First-principles data

Within r2SCAN, Y3AgIn5 in P-62m is found to have a nearest neighbours (Ag–In) of 2.91 Å, a nearest neighbours (In–In) of 2.91 Å and a nearest neighbours (Y–Ag) of 3.08 Å.

tetragonal CeRh₂Ge₂ in I4/mmm was studied in r2SCAN, where its nearest neighbours (Rh–Ge) equals 2.46 Å and its nearest neighbours (Ce–Ge) equals 3.23 Å.

orthorhombic Ta₃W₂Cr in Cmmm was studied in r2SCAN, where its nearest neighbours (Ta–Cr) equals 2.70 Å and its nearest neighbours (Ta–W) equals 2.76 Å.

Within r2SCAN, CuMnNp2O8 in Cmmm is found to have a nearest neighbours (Mn–O) of 1.85 Å, a nearest neighbours (Cu–O) of 1.88 Å and a nearest neighbours (Np–O) of 1.96 Å.

orthorhombic In₂Bi in Immm was studied in r²SCAN+rVV10, where its nearest neighbours (In–Bi) equals 3.12 Å.

Within r²SCAN+rVV10, monoclinic Cs₄ZrO₄ in P2₁/c is found to have a nearest neighbours (Zr–O) of 1.98 Å and a nearest neighbours (Cs–O) of 2.86 Å.

RbCdPuBr6 in P-31c was studied in r²SCAN+U, where its nearest neighbours (Cd–Br) equals 2.80 Å, its nearest neighbours (Pu–Br) equals 2.89 Å and its nearest neighbours (Rb–Br) equals 3.45 Å.

hexagonal Cu₆AuSi in P-6m2 was studied in r2SCAN, where its nearest neighbours (Cu–Cu) equals 2.51 Å, its nearest neighbours (Cu–Si) equals 2.58 Å and its nearest neighbours (Cu–Au) equals 2.60 Å.

Within r²SCAN+U, triclinic MgV₄O₁₀ in P-1 is found to have a nearest neighbours (V–O) of 1.62 Å and a nearest neighbours (Mg–O) of 2.03 Å.

Within r²SCAN+rVV10, K3Y2SbTe6 in C2/m is found to have a nearest neighbours (Sb–Te) of 3.08 Å, a nearest neighbours (Y–Te) of 3.10 Å and a nearest neighbours (K–Te) of 3.48 Å.

Within r²SCAN+rVV10, Na2CaThSe4 in P2/m is found to have a nearest neighbours (Th–Se) of 2.87 Å, a nearest neighbours (Ca–Se) of 2.95 Å and a nearest neighbours (Na–Se) of 2.98 Å.

Within r²SCAN+rVV10, triclinic C₁₄H₁₀N₄O₃ in P-1 is found to have a nearest neighbours (H–N) of 1.03 Å, a nearest neighbours (C–H) of 1.08 Å, a nearest neighbours (O–N) of 1.23 Å, a nearest neighbours (C–O) of 1.24 Å, a nearest neighbours (C–N) of 1.31 Å and a nearest neighbours (N–N) of 1.31 Å.

monoclinic C₅H₅CuIN₃O in C2/c was studied in r²SCAN+rVV10, where its nearest neighbours (N–H) equals 1.02 Å, its nearest neighbours (C–H) equals 1.08 Å, its nearest neighbours (C–O) equals 1.24 Å, its nearest neighbours (C–N) equals 1.33 Å, its nearest neighbours (Cu–N) equals 2.00 Å and its nearest neighbours (Cu–I) equals 2.60 Å.

Ta6NbRu2 in C2/m was studied in r2SCAN, where its nearest neighbours (Ta–Ru) equals 2.76 Å and its nearest neighbours (Nb–Ru) equals 2.79 Å.

trigonal Mg₇Zr₂ in P-31m was studied in r2SCAN, where its nearest neighbours (Mg–Mg) equals 3.17 Å and its nearest neighbours (Mg–Zr) equals 3.17 Å.

Within r2SCAN, tetragonal Nb₃Ru in P4/mmm is found to have a nearest neighbours (Nb–Nb) of 2.79 Å and a nearest neighbours (Nb–Ru) of 2.79 Å.